Within r2SCAN, a neutral S vacancy (site 2 of 2) in Y8C3NS4 (R-3m) (32-atom cell, from the pure elements) is found to have a formation enthalpy of 5.06 eV.
LaIr2SnSb (P4/nmm, No. 129) was studied in TM (remark: doubtful: it includes the strain energy of another functional's geometry), where its enthalpy of formation equals -0.71 eV atom⁻¹.
Within mBEEF, the (100) NbFeNiGa surface (I-4m2, No. 119) (film thickness 7.7 Å) (remark: doubtful: it includes the strain energy of another functional's geometry) is found to have a specific surface energy of 2.46 J m⁻².
A germanium-on-indium substitution (GeIn) (site 4 of 6) in In6AlSb7 (Cm, No. 8) (1 in every 18 substituted) was studied in LDA (remark: doubtful: it includes the strain energy of another functional's geometry), where its substitution energy E_sub equals 1.03 eV.
A (0001) slab of Mg2Sc3Pd4 (≈9-Å-thick layer with the outermost Sc substituted by Zr, indices in the ordered crystal's lattice basis) was studied in r2SCAN, where its workfunction equals 2.71 eV.
Within PBEsol, Pt2AlIn2 (Cm, No. 8) is found to have an average volume per atom of 18.7 A^3/atom.
Neutral antisite molybdenum on the aluminum sublattice (MoAl) (site 3 of 5) in Nb2MoAl9 (C2/m, No. 12) (36-atom cell, chemical potentials of the pure elements) was studied in r2SCAN, where its formation enthalpy equals 2.07 eV.
An atomically thin sheet of AsSe2 was studied in HISS, where its ionization energy equals 5.67 eV.
Within MACE-MPA-0 (machine-learned potential), Cd4HgO5 (C2/m, No. 12) is found to have a bulk modulus B of 121 GPa.
Nb3SeS (Cmcm, No. 63) was studied in r²SCAN+D3(BJ), where its enthalpy of formation equals -0.82 eV atom⁻¹.
Within rVV10, Mn3Fe2Ge3 (Fmmm, No. 69) is found to have an enthalpy of formation of 0.04 eV atom⁻¹.
Within EAM (force field), Mo6CuPt (Pm-3, No. 200) is found to have a polycrystalline shear wave velocity of 3.014 km s⁻¹ and a Debye temperature ΘD from the average sound velocity of 400.4 K.
Within r2SCAN, the (110) TiW2Mn surface (F-43m, No. 216) (film thickness 8.6 Å) (remark: doubtful) is found to have a specific surface energy of 2.63 J m⁻².
Te substituting for Br in CsGeBiBr6 (P312) (1 in 18) was studied in r2SCAN, where its total magnetic moment per cell equals 0.999 μ_B and its largest atomic spin magnetic moment equals 0.419 μ_B.
Pb3O4 (Pbam) was studied in r2SCAN, where its calculated widest band gap in the vicinity of the Fermi level equals 1.347 eV and its calculated energy separation between the highest filled and lowest empty states equals 1.347 eV. As measured, Pb3O4 (red lead, P42/mbc) has a band gap of 2.14 eV.
An atomically thin sheet of ZrPtSe2Te2 (Cm, No. 8) (2 layers thick) was studied in rev-vdW-DF2 (remark: doubtful), where its workfunction equals 5.04 eV.
Within mBEEF, HgZn3STe3 (Amm2, No. 38) is found to have an average electron effective mass of 0.08 m₀.
Within TM, a copper-on-nickel substitution (CuNi) (next to 6 Au, 2 In and 3 Ni) in Ni2AuIn2 (P3m1, No. 156) (1 in every 12 substituted) is found to have a density of states within about 0.4 eV of the Fermi energy of 0.538 states/eV per atom.
Fe substituting for Ir (4-fold site) in Mg2Ir5AlB2 (P4/mbm) (1 in 20) was studied in mBEEF (remark: doubtful: it includes the strain energy of another functional's geometry), where its substitution energy E_sub equals 0.60 eV.
Within r2SCAN, a phosphorus-on-selenium substitution (PSe) in Pt3Bi2Se2 (I213, No. 199) (1 in every 8 substituted) is found to have a density of states within about 0.4 eV of the Fermi energy of 0.278 states/eV per atom.
A germanium-on-arsenic substitution (GeAs) in Al2PAs (P-4m2, No. 115) (1 in every 8 substituted) was studied in r2SCAN (remark: doubtful), where its total magnetic moment per cell equals 0.329 μ_B and its largest atomic spin magnetic moment equals 0.083 μ_B.
Within r²SCAN+rVV10, Au substituting for Cr in BaCrP2O7 (P-1) (1 in 4) is found to have a total magnetic moment per cell of 11 μ_B and a largest atomic spin magnetic moment of 3.345 μ_B.
The (001) surface of TiCuB (Cmcm) (4.5 Å film) was studied in PBEsol, where its specific surface energy equals 3.05 J m⁻².
Within r²SCAN+D3(BJ)-ATM, a neutral C-on-N antisite in NbMo3C2N2 (P-6m2) (32-atom cell, from the pure elements) is found to have a formation enthalpy of 1.57 eV.